Relaxed structures from a DFT study of a Si vacancy near the interface of HfO2/SiO2 on Si(110)

They can include metastable forms and reference structures, such as a clean host or a free molecule. Learned potentials proposed many of the starting structures, and made any amorphous part.

A periodic cell (H4Hf34O130Si121), relaxed in HSE06:
289
Lattice="10.8885 0 0 0 11.549 0 -0.6497 0.8591 35.8661" pbc="T T T"
Si 2.306 5.869 0.243
Si 7.937 6.02 0.344
Si 6.615 7.99 0.338
Si 2.475 9.872 0.305
Si 6.682 3.978 0.413
Si 1.086 7.927 0.375
Si 7.803 10.059 0.387
Si 2.5 2.153 0.522
Si 6.404 0.403 0.579
Si 8.026 2.057 0.574
Si 1.013 3.955 0.605
Si 1.161 0.227 0.655
Si 3.824 5.975 2.151
Si 5.248 4.075 2.322
Si 9.236 5.999 2.345
Si 5.201 7.923 2.259
Si 10.618 7.942 2.337
Si 3.786 9.818 2.303
Si 9.228 9.883 2.321
Si 5.077 0.227 2.458
Si 9.341 2.104 2.487
Si 3.814 2.191 2.459
Si 10.59 4.068 2.511
Si 10.686 0.185 2.571
Si 2.468 6 4.17
Si 6.501 7.914 4.239
Si 6.515 0.2 4.311
Si 7.871 2.124 4.315
Si 6.54 4.077 4.275
Si 7.885 6.01 4.276
Si 1.079 7.915 4.264
Si 2.458 9.816 4.289
Si 7.882 9.832 4.258
Si 2.421 2.17 4.368
Si 1.084 4.103 4.38
Si 1.126 0.197 4.473
Si 3.778 5.991 6.149
Si 5.141 0.216 6.22
Si 9.242 2.131 6.239
Si 5.145 4.069 6.166
Si 9.237 6.021 6.204
Si 5.141 7.904 6.168
Si 10.621 7.919 6.197
Si 3.794 9.832 6.242
Si 9.234 9.831 6.195
Si 3.784 2.139 6.28
Si 10.582 4.08 6.285
Si 10.602 0.206 6.371
Si 6.554 4.09 8.03
Si 6.485 0.218 8.135
Si 7.874 2.143 8.149
Si 2.426 5.973 8.113
Si 7.873 6.024 8.114
Si 1.075 7.917 8.13
Si 6.433 7.918 8.115
Si 7.803 9.819 8.065
Si 2.411 2.122 8.23
Si 1.074 4.053 8.195
Si 2.418 9.846 8.192
Si 1.039 11.739 8.354
Si 5.23 4.059 9.924
Si 9.3 5.958 9.99
Si 4.997 7.948 10.014
Si 10.561 7.933 10.014
Si 9.12 9.805 9.983
Si 9.26 2.126 10.064
Si 3.84 2.18 10.102
Si 3.781 5.946 10.052
Si 5.104 11.751 10.051
Si 10.657 4.038 10.153
Si 3.614 9.918 10.232
Si 10.469 11.687 10.274
Si 6.675 3.967 11.768
Si 7.903 5.936 11.837
Si 6.494 7.803 11.77
Si 1.076 7.966 11.896
Si 7.753 9.755 11.886
Si 6.481 11.778 11.927
Si 7.971 2.026 11.998
Si 2.428 6.114 12.002
Si 2.993 2.842 12.207
Si 1.067 4.183 12.165
Si 2.119 10.039 12.248
Si -0.061 11.346 12.671
Si 4.934 4.061 13.223
Si 9.375 9.554 13.561
Si 5.021 0.392 13.75
Si 10.633 7.612 13.749
Si 5.289 8.011 13.708
Si 9.138 5.813 13.805
Si 3.943 6.066 13.821
Si 3.941 9.886 13.773
Si 9.434 1.682 13.871
Si 3.087 1.658 14.145
Si 10.466 3.881 14.07
O 1.941 0.589 14.65
O 5.291 3.645 14.816
O 6.349 8.423 14.897
H 5.804 0.515 14.977
H 8.21 5.984 14.958
O 8.761 9.489 15.109
O 8.549 1.21 15.221
O 0.616 7.703 15.177
O 3.443 5.429 15.289
O 2.991 2.747 15.38
O 3.809 9.665 15.414
O 0.213 4.153 15.586
Si 4.005 3.962 15.791
O 0.662 10.241 15.811
Si 7.331 9.262 15.863
Si 1.479 11.608 16.094
O 6.916 10.797 16.185
Si 0.833 8.732 16.388
Si 7.833 0.544 16.549
O 0.603 1.128 16.875
Si 3.388 9.803 16.938
Si -0.086 4.436 17.132
O 2.276 8.628 17.131
O 2.705 11.264 17.093
O 7.303 8.448 17.251
O 6.821 1.508 17.415
O 4.234 3.927 17.369
O 9.486 5.361 17.351
O -0.238 8.512 17.568
O 8.975 11.602 17.584
O 1.149 5.185 17.862
O 10.487 3.102 17.982
O 4.532 9.739 18.07
Si 0.583 1.873 18.296
O 7.133 5.89 18.601
Si 8.721 5.753 18.694
O 2.019 2.304 18.925
Si 6.659 1.828 19.014
O 9.065 7.336 19.106
Hf 6.929 7.934 19.095
Si 10.518 8.105 19.108
O 7.432 3.186 19.328
Hf 3.748 3.708 19.272
Si 1.338 5.581 19.445
O 0.024 0.952 19.546
Hf 9.212 11.129 19.458
O 5.136 2.064 19.639
O 2.918 5.559 19.704
O 0.723 7.076 19.662
O 4.862 7.863 19.688
Si 4.282 9.42 19.656
O 7.782 9.621 19.803
O 7.36 0.609 19.878
O 10.429 9.447 20.007
O 9.052 5.013 20.088
O 2.797 9.753 20.129
O 0.629 4.506 20.406
O 5.085 4.766 20.494
Hf 7.066 4.546 20.715
O 5.307 10.126 20.674
Hf 1.696 1.424 21.01
O 3.084 2.913 21.048
O 6.788 6.709 20.985
Hf 4.587 6.628 21.425
Hf 6.988 10.759 21.533
O 9.099 11.301 21.5
O 3.254 12.006 21.746
Hf 4.67 2.091 21.928
Hf 10.177 4.686 21.896
O 6.465 3.05 22.043
O 3.169 7.948 22.023
O 0.793 11.178 21.962
O 9.639 7.421 22.091
Hf 2.553 9.978 22.134
Hf 10.064 9.421 22.211
O 8.148 5.022 22.517
O 7.858 9.197 22.517
O 5.737 11.994 22.589
O 9.53 2.891 22.664
O 1.094 2.129 22.765
O 3.47 5.563 22.784
Hf 7.812 7.117 22.781
O 1.019 8.77 22.937
O 0.607 5.536 22.983
O 5.687 7.385 23.091
Hf 10.199 0.877 23.201
Hf 1.856 6.97 23.448
O 3.825 2.864 23.668
Hf 7.655 2.912 23.736
O 3.858 10.012 23.742
O 8.31 1.001 23.871
O 9.832 10.487 23.866
O 6.033 4.676 24.437
Hf 4.07 4.808 24.513
Hf 4.951 8.482 24.611
O 6.353 10.117 24.613
Hf 5.037 11.675 24.552
Hf 1.964 2.272 24.701
O 8.381 6.734 24.744
O 6.118 1.863 24.788
O 3.398 7.106 24.828
O 0.253 1.142 24.979
O 3.19 0.769 25.236
O 2.147 4.247 25.247
O 0.737 6.785 25.363
Hf 8.339 10.523 25.41
O 8.002 3.518 25.641
Hf 7.195 5.443 26.002
O 5.909 7.077 25.997
O 9.763 9.204 25.998
Hf 9.849 7.322 26.119
O 8.947 12.014 26.464
O 3.937 5.396 26.642
O 4.55 9.22 26.572
O 5.298 11.794 26.62
Hf 6.49 2.34 26.734
Hf 1.804 5.65 26.79
O 1.641 2.039 26.869
Hf -0.047 12.068 27.043
O 7.404 9.84 27.071
O 4.452 2.552 27.203
O 8.629 6.123 27.317
Hf 3.29 0.793 27.397
O 6.271 4.269 27.393
Hf 4.48 7.33 27.443
O 1.765 10.827 27.368
O 0.188 4.681 27.579
O 2.467 7.525 27.603
Hf 5.75 10.199 27.902
O -0.115 7.429 27.998
Hf 1.137 9.035 28.282
Hf 4.448 4.176 28.426
O 6.861 1.632 28.511
O -0.387 1.761 28.468
O 2.507 4.534 28.462
O -0.454 10.473 28.52
Hf 1.069 3.048 28.696
O 5.334 8.508 28.929
Hf 9.79 5.673 28.99
O 4.931 6.061 29.017
O 4.313 11.426 29.001
O 2.647 1.81 29.259
O 8.268 4.617 29.727
O 8.068 11.294 29.676
Si 9.541 10.66 29.872
Si 7.323 1.152 29.97
O 0.21 4.327 30.146
O 1.743 8.95 30.093
O 4.667 3.279 30.341
O 9.26 9.196 30.397
Hf 4.101 1.119 30.592
O 9.72 6.75 30.647
Hf 5.35 7.23 30.631
O 8.333 2.193 30.653
O 6.029 0.898 30.894
O -0.479 11.519 30.922
O 7.215 7.584 31.005
Si 8.162 3.748 31.075
Si 8.775 7.913 31.219
O 3.974 8.379 31.398
Si 2.384 8.498 31.527
O 0.406 2.331 31.708
Si 0.04 3.912 31.725
Si 5.173 4.047 31.735
O 4.83 5.597 31.693
O 6.773 3.9 31.878
O 1.748 7.08 31.98
O 9.374 4.106 32.11
Si -0.247 0.918 32.192
O 3.277 11.814 32.165
O 1.069 4.692 32.691
O 2 9.551 32.675
O 8.935 8.303 32.781
O 4.395 3.15 32.864
O 9.261 1.125 33.004
Si 1.23 6.221 33.234
Si 2.265 11.057 33.182
O 0.84 11.807 33.17
O -0.246 6.619 33.726
Si 9.51 7.679 34.131
Si 4.289 3.098 34.493
O 2.196 6.43 34.54
Si 8.887 1.148 34.569
O 2.693 10.947 34.758
O 8.342 6.917 34.946
O 8.057 11.345 34.929
O 8.082 2.499 34.986
O 2.75 3.104 34.994
O 5.052 4.442 35.001
H 5.062 8.817 35.014
O 10.189 8.842 35.031
O 4.959 1.726 35.051
H -0.585 4.642 35.336
O -0.617 1.197 35.357

A periodic cell (H4Hf34O130Si121), relaxed in HSE06:
289
Lattice="10.8885 0 0 0 11.549 0 -0.6497 0.8591 35.8661" pbc="T T T"
Si 2.3 5.845 0.25
Si 6.611 7.962 0.344
Si 2.472 9.85 0.306
Si 6.68 3.953 0.427
Si 7.936 5.995 0.353
Si 1.082 7.904 0.383
Si 7.797 10.033 0.39
Si 2.497 2.129 0.525
Si 6.397 0.378 0.583
Si 8.02 2.03 0.588
Si 1.008 3.929 0.61
Si 1.156 0.203 0.658
Si 3.816 5.943 2.161
Si 5.242 4.044 2.336
Si 5.195 7.89 2.265
Si 10.615 7.912 2.349
Si 3.78 9.785 2.31
Si 9.222 9.852 2.327
Si 9.234 5.967 2.355
Si 5.07 0.195 2.465
Si 9.335 2.072 2.502
Si 3.808 2.16 2.467
Si 10.587 4.035 2.52
Si 10.68 0.153 2.572
Si 2.463 5.963 4.184
Si 6.494 7.875 4.245
Si 6.506 0.164 4.323
Si 7.864 2.088 4.332
Si 6.533 4.041 4.29
Si 7.881 5.973 4.287
Si 1.071 7.877 4.282
Si 2.453 9.778 4.299
Si 7.873 9.795 4.264
Si 2.416 2.133 4.378
Si 1.078 4.065 4.393
Si 1.121 0.16 4.47
Si 5.136 0.174 6.238
Si 5.142 4.026 6.186
Si 3.771 5.948 6.165
Si 9.223 5.974 6.222
Si 5.137 7.861 6.176
Si 10.607 7.875 6.216
Si 9.223 9.79 6.202
Si 3.779 2.098 6.294
Si 9.233 2.089 6.258
Si 10.573 4.037 6.298
Si 3.789 9.787 6.253
Si 10.593 0.163 6.36
Si 6.536 4.027 8.064
Si 2.408 5.926 8.125
Si 7.857 5.966 8.137
Si 6.432 7.87 8.122
Si 7.8 9.777 8.08
Si 2.402 2.076 8.241
Si 7.876 2.09 8.182
Si 1.058 4.003 8.212
Si 1.058 7.87 8.152
Si 2.411 9.795 8.203
Si 6.476 11.724 8.159
Si 1.038 11.693 8.325
Si 5.187 4 9.952
Si 9.285 5.897 10.014
Si 4.991 7.894 10.011
Si 10.545 7.877 10.045
Si 9.118 9.769 9.998
Si 9.255 2.063 10.113
Si 3.766 5.897 10.057
Si 5.091 11.716 10.077
Si 3.785 2.121 10.153
Si 10.646 3.984 10.177
Si 3.627 9.863 10.234
Si 10.506 11.638 10.25
Si 6.625 3.92 11.8
Si 6.498 7.756 11.753
Si 7.884 5.886 11.86
Si 1.073 7.881 11.925
Si 7.72 9.731 11.886
Si 7.924 1.997 12.033
Si 2.434 6.043 12.019
Si 6.423 11.748 11.986
Si 1.043 4.135 12.195
Si 2.906 2.697 12.297
Si 2.178 9.926 12.262
Si 0.042 11.137 12.59
Si 4.871 3.925 13.256
Si 9.359 9.508 13.528
O 10.598 0.884 13.603
Si 5.34 7.927 13.713
Si 4.906 0.343 13.795
Si 9.096 5.852 13.848
Si 3.963 5.98 13.835
Si 10.62 7.607 13.783
Si 3.977 9.773 13.81
Si 9.313 1.872 13.987
Si 10.433 3.971 14.116
Si 2.881 1.486 14.278
O 5.234 3.518 14.845
O 6.435 8.4 14.852
H 5.672 0.51 15.029
H 8.162 6.028 14.994
O 8.797 9.552 15.097
O 0.57 7.786 15.221
O 8.432 1.347 15.28
O 3.442 5.371 15.306
O 2.897 2.705 15.42
O 3.873 9.488 15.442
O 0.269 4.227 15.589
O 0.843 10.363 15.58
Si 3.956 3.886 15.813
Si 7.36 9.288 15.838
Si 1.657 11.762 15.879
O 6.909 10.818 16.145
Si 0.822 8.915 16.338
Si 7.76 0.588 16.574
O 0.7 1.132 16.795
Si 3.414 9.845 16.924
O 2.853 11.359 16.926
Si -0.014 4.451 17.145
O 7.315 8.493 17.234
O 2.211 8.776 17.174
O 6.713 1.496 17.448
O 4.21 3.882 17.388
O 9.568 5.385 17.376
O -0.287 8.816 17.52
O 8.932 11.678 17.584
O 10.55 3.091 17.948
O 1.247 5.167 17.863
O 4.533 9.786 18.08
Si 0.638 1.843 18.234
O 7.173 5.938 18.562
Si 8.759 5.801 18.685
O 2.042 2.294 18.927
Si 6.622 1.846 19.04
O 9.113 7.392 19.044
Si 10.533 8.223 19.016
Hf 6.94 7.964 19.076
O 7.411 3.204 19.311
Hf 3.72 3.739 19.292
Si 1.381 5.693 19.413
Hf 9.209 11.166 19.447
O 0.058 0.924 19.482
O 0.79 7.207 19.474
O 5.11 2.09 19.681
O 2.954 5.641 19.728
O 4.875 7.897 19.675
Si 4.29 9.453 19.659
O 7.784 9.653 19.786
O 7.346 0.64 19.9
O 10.424 9.49 20.014
O 9.041 5.054 20.085
O 2.806 9.783 20.135
O 0.625 4.689 20.406
O 5.089 4.782 20.487
Hf 7.07 4.565 20.705
O 5.314 10.149 20.686
Hf 1.701 1.415 20.997
O 6.791 6.729 20.963
O 3.061 2.94 21.061
Hf 4.58 6.644 21.399
Hf 6.994 10.786 21.535
O 9.108 11.331 21.488
O 3.263 12.021 21.741
Hf 4.668 2.113 21.923
Hf 10.175 4.785 21.906
O 6.467 3.072 22.035
O 3.165 7.963 22.014
O 0.798 11.184 21.952
O 9.652 7.392 22.077
Hf 2.558 9.992 22.138
Hf 10.071 9.427 22.196
O 8.13 5.048 22.52
O 7.886 9.203 22.489
O 5.74 12.02 22.586
O 9.55 2.951 22.652
O 1.101 2.123 22.756
O 3.485 5.585 22.786
Hf 7.805 7.135 22.772
O 1.017 8.78 22.938
O 0.63 5.546 23.025
O 5.691 7.412 23.076
Hf 10.2 0.904 23.188
Hf 1.873 6.99 23.46
O 3.826 2.884 23.669
Hf 7.669 2.952 23.72
O 3.868 10.027 23.742
O 8.318 1.044 23.846
O 9.826 10.506 23.846
O 6.04 4.696 24.433
Hf 4.077 4.816 24.511
Hf 5.051 11.696 24.549
Hf 4.965 8.499 24.607
O 6.372 10.135 24.592
Hf 1.965 2.283 24.694
O 8.387 6.765 24.74
O 6.127 1.885 24.783
O 3.411 7.13 24.833
O 0.254 1.153 24.973
O 3.2 0.783 25.231
O 2.152 4.257 25.251
O 0.746 6.804 25.377
Hf 8.353 10.526 25.407
O 8.012 3.541 25.635
Hf 7.202 5.462 25.998
O 5.916 7.092 25.993
O 9.795 9.228 25.997
Hf 9.857 7.342 26.12
O 8.947 12.025 26.454
O 3.942 5.407 26.64
O 4.562 9.236 26.57
O 5.315 11.803 26.615
Hf 6.504 2.356 26.726
Hf 1.809 5.656 26.792
O 1.645 2.043 26.865
Hf -0.042 12.072 27.035
O 7.413 9.828 27.058
O 4.461 2.558 27.204
O 8.637 6.136 27.314
Hf 3.298 0.8 27.39
O 6.276 4.284 27.385
Hf 4.484 7.343 27.438
O 1.768 10.836 27.367
O 0.192 4.688 27.582
O 2.472 7.534 27.606
Hf 5.765 10.206 27.899
O -0.114 7.44 28.003
Hf 1.139 9.043 28.282
Hf 4.456 4.184 28.423
O 6.87 1.652 28.508
O -0.384 1.764 28.46
O 2.513 4.535 28.461
O -0.455 10.476 28.521
Hf 1.073 3.051 28.692
O 5.34 8.517 28.927
Hf 9.792 5.677 28.988
O 4.934 6.071 29.012
O 4.319 11.431 28.995
O 2.647 1.809 29.256
O 8.271 4.618 29.725
O 8.063 11.297 29.661
Si 9.536 10.662 29.87
Si 7.325 1.159 29.963
O 0.212 4.325 30.146
O 1.738 8.949 30.096
O 4.664 3.28 30.341
O 9.251 9.204 30.408
Hf 4.1 1.119 30.589
O 9.721 6.755 30.645
Hf 5.35 7.232 30.628
O 8.338 2.193 30.655
O 6.03 0.903 30.887
O -0.487 11.523 30.92
O 7.213 7.583 31.008
Si 8.163 3.749 31.074
Si 8.774 7.913 31.223
O 3.97 8.377 31.395
Si 2.38 8.495 31.528
O 0.4 2.329 31.715
Si 0.039 3.91 31.724
Si 5.173 4.046 31.735
O 4.831 5.597 31.691
O 6.773 3.9 31.875
O 1.747 7.078 31.988
O 9.373 4.109 32.11
Si -0.253 0.915 32.195
O 3.277 11.812 32.166
O 1.071 4.686 32.691
O 1.998 9.549 32.676
O 8.933 8.29 32.789
O 4.399 3.147 32.868
O 9.255 1.114 33.01
Si 1.23 6.213 33.238
Si 2.263 11.054 33.182
O 0.837 11.803 33.169
O -0.247 6.606 33.733
Si 9.505 7.662 34.138
Si 4.289 3.083 34.496
O 2.194 6.415 34.547
Si 8.882 1.127 34.574
O 2.687 10.936 34.76
O 8.051 11.323 34.933
O 8.08 2.476 35.001
O 2.749 3.084 34.999
O 5.049 4.424 35.014
O 8.338 6.894 34.952
H 5.059 8.784 35.02
O 10.18 8.821 35.045
O 4.958 1.709 35.054
H -0.592 4.617 35.343
O -0.62 1.169 35.36

A periodic cell (H4Hf34O130Si121, charge -1, net moment 1 μB), relaxed in HSE06:
289
Lattice="10.8885 0 0 0 11.549 0 -0.6497 0.8591 35.8661" pbc="T T T"
Si 2.326 5.862 0.245
Si 7.956 6.011 0.348
Si 6.637 7.983 0.336
Si 2.49 9.866 0.308
Si 6.7 3.969 0.413
Si 1.103 7.919 0.377
Si 7.828 10.051 0.389
Si 2.522 2.145 0.527
Si 6.425 0.393 0.575
Si 8.045 2.05 0.575
Si 1.035 3.946 0.604
Si 1.176 0.223 0.653
Si 3.845 5.967 2.15
Si 5.269 4.066 2.321
Si 9.256 5.989 2.345
Si 5.223 7.914 2.255
Si 10.637 7.933 2.338
Si 3.807 9.808 2.301
Si 9.248 9.874 2.322
Si 5.1 0.216 2.453
Si 9.359 2.096 2.487
Si 3.838 2.181 2.459
Si 10.611 4.058 2.509
Si 10.705 0.177 2.565
Si 2.49 5.99 4.17
Si 6.522 7.905 4.237
Si 6.536 0.191 4.309
Si 7.894 2.115 4.319
Si 6.561 4.067 4.276
Si 7.907 6 4.277
Si 1.101 7.906 4.264
Si 2.482 9.807 4.287
Si 7.904 9.823 4.261
Si 2.446 2.158 4.367
Si 1.11 4.089 4.375
Si 1.147 0.188 4.466
Si 3.8 5.983 6.15
Si 5.164 0.205 6.219
Si 9.268 2.119 6.241
Si 5.166 4.059 6.168
Si 9.271 6.003 6.197
Si 5.166 7.893 6.167
Si 10.643 7.91 6.197
Si 3.815 9.821 6.243
Si 9.258 9.824 6.197
Si 3.805 2.127 6.285
Si 10.612 4.064 6.279
Si 10.632 0.195 6.37
Si 6.574 4.076 8.033
Si 6.513 0.209 8.131
Si 2.442 5.969 8.111
Si 7.91 6.001 8.105
Si 1.097 7.914 8.128
Si 6.482 7.891 8.099
Si 7.834 9.809 8.072
Si 2.426 2.107 8.233
Si 7.901 2.132 8.155
Si 1.095 4.045 8.196
Si 2.45 9.838 8.197
Si 1.053 11.726 8.361
Si 5.226 4.052 9.918
Si 9.324 5.955 9.992
Si 5.052 7.921 9.987
Si 10.589 7.929 10.02
Si 9.159 9.81 9.982
Si 5.128 11.731 10.038
Si 9.287 2.11 10.072
Si 3.855 2.159 10.108
Si 3.794 5.942 10.052
Si 10.672 4.028 10.153
Si 3.68 9.866 10.219
Si 10.512 11.683 10.299
Si 6.678 3.976 11.751
Si 7.915 5.942 11.834
Si 6.521 7.815 11.771
Si 1.124 8.001 11.886
Si 7.79 9.765 11.883
Si 6.515 11.789 11.903
Si 7.987 2.054 12.003
Si 2.422 6.113 12.002
Si 2.17 10.088 12.145
Si 2.995 2.831 12.212
Si 1.066 4.168 12.173
Si -0.034 11.456 12.736
Si 4.945 4.059 13.22
Si 9.402 9.636 13.573
Si 5.044 0.373 13.719
Si -0.244 7.675 13.723
Si 5.294 8.014 13.704
Si 3.941 9.878 13.728
Si 9.173 5.852 13.789
Si 3.953 6.062 13.809
Si 9.37 1.682 13.919
Si 3.116 1.644 14.146
Si 10.431 3.876 14.063
O 1.985 0.578 14.685
O 5.315 3.655 14.822
H 5.839 0.494 14.938
H 8.244 6.042 14.94
O 6.342 8.412 14.918
O 8.748 9.527 15.116
O 0.626 7.717 15.166
O 8.434 1.301 15.285
O 3.459 5.434 15.294
O 3.021 2.74 15.384
O 3.772 9.703 15.389
O 0.202 4.152 15.587
Si 4.021 3.966 15.784
O 0.656 10.249 15.846
Si 7.326 9.27 15.859
Si 1.49 11.607 16.112
O 6.881 10.788 16.228
Si 0.841 8.73 16.382
Si 7.76 0.565 16.572
O 0.601 1.128 16.887
Si 3.388 9.803 16.92
Si -0.094 4.438 17.124
O 2.284 8.619 17.13
O 2.696 11.255 17.138
O 7.316 8.45 17.255
O 4.23 3.933 17.377
O 9.48 5.366 17.361
O 6.727 1.491 17.46
O -0.231 8.495 17.567
O 8.92 11.643 17.613
O 1.138 5.187 17.871
O 10.48 3.112 17.993
O 4.534 9.724 18.06
Si 0.57 1.879 18.297
O 7.124 5.888 18.617
Si 8.714 5.756 18.7
O 2.006 2.31 18.937
Si 6.624 1.824 19.046
O 9.055 7.339 19.115
Hf 6.924 7.941 19.078
Si 10.511 8.107 19.105
O 7.407 3.18 19.345
Hf 3.726 3.717 19.266
Si 1.323 5.586 19.45
Hf 9.196 11.141 19.461
O 0.01 0.962 19.556
Si 4.271 9.418 19.642
O 5.107 2.066 19.683
O 2.904 5.566 19.716
O 0.707 7.078 19.681
O 4.854 7.862 19.691
O 7.765 9.626 19.814
O 7.338 0.616 19.915
O 10.413 9.451 20.004
O 9.04 5.013 20.097
O 2.785 9.745 20.123
O 0.618 4.509 20.417
O 5.069 4.768 20.497
Hf 7.053 4.552 20.719
O 5.284 10.128 20.676
Hf 1.682 1.436 21.007
O 6.772 6.708 20.997
O 3.062 2.927 21.061
Hf 4.577 6.629 21.417
Hf 6.968 10.755 21.532
O 9.086 11.3 21.51
O 3.24 12.01 21.738
Hf 4.655 2.094 21.915
Hf 10.164 4.688 21.899
O 3.16 7.95 22.028
O 0.782 11.181 21.963
O 6.448 3.057 22.054
O 9.625 7.422 22.095
Hf 2.542 9.982 22.121
Hf 10.05 9.422 22.206
O 8.136 5.021 22.526
O 7.849 9.199 22.53
O 5.721 11.998 22.59
O 9.516 2.888 22.665
O 1.079 2.13 22.771
O 3.458 5.567 22.788
Hf 7.797 7.119 22.782
O 1.007 8.772 22.93
O 0.593 5.54 22.99
O 5.673 7.389 23.097
Hf 10.189 0.875 23.197
Hf 1.847 6.974 23.445
O 3.809 2.867 23.675
Hf 7.645 2.912 23.735
O 3.844 10.018 23.739
O 8.301 0.997 23.88
O 9.828 10.486 23.868
O 6.019 4.679 24.443
Hf 4.056 4.803 24.509
Hf 5.022 11.68 24.547
Hf 4.932 8.487 24.606
O 6.336 10.123 24.613
Hf 1.951 2.274 24.699
O 8.37 6.731 24.748
O 6.108 1.865 24.791
O 3.381 7.114 24.834
O 0.242 1.141 24.981
O 3.176 0.77 25.237
O 2.132 4.25 25.249
O 0.725 6.789 25.367
Hf 8.328 10.531 25.399
O 7.991 3.52 25.642
Hf 7.183 5.447 26.001
O 5.899 7.082 25.998
O 9.744 9.204 25.996
Hf 9.836 7.325 26.118
O 8.938 12.014 26.465
O 3.927 5.397 26.641
O 4.536 9.223 26.572
O 5.282 11.797 26.618
Hf 6.481 2.342 26.734
Hf 1.794 5.653 26.787
O 1.632 2.041 26.871
Hf -0.056 12.069 27.04
O 7.392 9.849 27.065
O 4.443 2.554 27.206
O 8.618 6.125 27.32
Hf 3.281 0.795 27.396
O 6.263 4.27 27.397
Hf 4.471 7.332 27.44
O 1.758 10.828 27.368
O 0.179 4.683 27.578
O 2.457 7.526 27.604
Hf 5.738 10.202 27.896
O -0.126 7.433 27.999
Hf 1.13 9.035 28.281
Hf 4.438 4.18 28.426
O 6.858 1.623 28.505
O -0.396 1.764 28.465
O 2.497 4.536 28.462
O -0.461 10.472 28.516
Hf 1.061 3.048 28.697
O 5.332 8.508 28.925
Hf 9.784 5.675 28.989
O 4.923 6.065 29.015
O 4.305 11.429 29.001
O 2.64 1.813 29.261
O 8.264 4.617 29.726
O 8.066 11.291 29.68
Si 9.54 10.659 29.872
Si 7.321 1.15 29.966
O 0.205 4.331 30.142
O 1.741 8.949 30.09
O 4.666 3.282 30.339
O 9.265 9.195 30.399
Hf 4.098 1.123 30.593
O 8.331 2.193 30.646
O 9.715 6.75 30.646
Hf 5.351 7.231 30.628
O 6.027 0.899 30.89
O -0.475 11.521 30.913
O 7.214 7.591 31.002
Si 8.162 3.746 31.074
Si 8.776 7.915 31.224
O 3.974 8.381 31.39
Si 2.384 8.495 31.524
O 0.409 2.331 31.695
Si 0.042 3.912 31.722
Si 5.174 4.045 31.736
O 4.834 5.597 31.69
O 6.774 3.898 31.875
O 1.756 7.073 31.97
O 9.375 4.102 32.107
Si -0.242 0.918 32.187
O 3.283 11.804 32.158
O 1.077 4.687 32.682
O 2 9.547 32.67
O 8.937 8.302 32.784
O 4.399 3.143 32.859
O 9.268 1.124 32.997
Si 1.239 6.217 33.231
Si 2.271 11.051 33.181
O 0.849 11.807 33.156
O -0.242 6.614 33.704
Si 9.521 7.674 34.132
Si 4.307 3.089 34.494
O 2.205 6.429 34.531
Si 8.907 1.146 34.569
O 2.701 10.941 34.751
O 8.357 6.906 34.942
O 8.085 11.338 34.928
O 4.983 1.716 35.04
O 8.102 2.495 34.983
O 2.768 3.094 34.992
O 5.074 4.433 34.991
H 5.094 8.81 35.004
O 10.211 8.833 35.024
O -0.585 1.201 35.335
H -0.552 4.635 35.325
